## Nd2NiMnO6 (space group P21/c)
r2SCAN+U results
formation energy: -2.8 eV/atom